First-principles data

orthorhombic Hf1 Rh2 (Pnma)
functional: r²SCAN
bulk modulus: 215 GPa

monoclinic Cu1 O3 Ta1 (C2/m)
functional: r²SCAN+U
bulk modulus: 63 GPa

orthorhombic Ir1 Tm3 (Pnma)
functional: r²SCAN
bulk modulus: 72 GPa

cubic In1 Mo1 Ti2 (Fm-3m)
functional: r²SCAN
bulk modulus: 151 GPa

Cu8Fe2O5(PO4)4 (C2/m)
functional: r²SCAN+U
bulk modulus: 114 GPa

cubic Be4 Ir1 V1 (F-43m)
functional: PBEsol
bulk modulus: 209 GPa

tetragonal Ag1 Cd1 Cu1 Si1 Te4 (I-4)
functional: r²SCAN+rVV10
bulk modulus: 52 GPa

Sc4GeTe3 (R3m)
functional: r²SCAN+rVV10
bulk modulus: 71 GPa

Ca3GeN3 (R-3)
functional: r²SCAN
bulk modulus: 82 GPa

Al2SiTe (Pna21)
functional: r²SCAN
bulk modulus: 58 GPa

NiVTe2 (P-3m1)
functional: r²SCAN+rVV10
bulk modulus: 65 GPa

rhombohedral Sn5 Te6 (R-3m)
functional: r²SCAN
bulk modulus: 29 GPa

tetragonal Ag1 As1 In2 S2 (I-4m2)
functional: r²SCAN+rVV10
bulk modulus: 61 GPa

orthorhombic Ca5 N5 V1 (Pbcm)
functional: r²SCAN
bulk modulus: 101 GPa

tetragonal Fe1 O6 Sb2 (P42/mnm)
functional: r²SCAN
bulk modulus: 191 GPa

hexagonal Au1 Ga1 Zr1 (P-6m2)
functional: PBEsol
bulk modulus: 140 GPa

rhombohedral ordered MgSe0.5S0.5 (R3m)
functional: r²SCAN
bulk modulus: 54 GPa

orthorhombic Ge3 Mg1 Tb2 (Pnma)
functional: r²SCAN
bulk modulus: 71 GPa

Ti3V2O9 (C2/c)
functional: r²SCAN+U
bulk modulus: 219 GPa

hexagonal Mn3 Ni1 Zr2 (P63/mmc)
functional: r²SCAN
bulk modulus: 108 GPa

orthorhombic B2 Ba1 Be2 O6 (Fddd)
functional: r²SCAN
bulk modulus: 95 GPa

tetragonal Pr2 Sb4 Zn1 (P-4m2)
functional: r²SCAN
bulk modulus: 62 GPa

orthorhombic Ag1 Li3 (Pmmn)
functional: r²SCAN
bulk modulus: 26 GPa

cubic Os1 Pb1 Sc2 (Fm-3m)
functional: r²SCAN
bulk modulus: 121 GPa

hexagonal Ho1 Pd1 Zn1 (P-62m)
functional: r²SCAN
bulk modulus: 100 GPa

tetragonal Cu1 In2 Li1 Te4 (I-4)
functional: r²SCAN+rVV10
bulk modulus: 38 GPa

orthorhombic Mo3 Ti1 (Immm)
functional: r²SCAN
bulk modulus: 226 GPa

rhombohedral O1 P1 Y1 Zn1 (R-3m)
functional: r²SCAN+rVV10
bulk modulus: 112 GPa

rhombohedral Gd1 K1 S2 (R-3m)
functional: r²SCAN
bulk modulus: 46 GPa

hexagonal B1 Ca3 O3 Sb1 (P63/mmc)
functional: r²SCAN
bulk modulus: 67 GPa

monoclinic As2 Rh1 (P21/c)
functional: r²SCAN
bulk modulus: 147 GPa

orthorhombic Fe3 Ga2 Mn3 (Pmmm)
functional: r²SCAN
bulk modulus: 121 GPa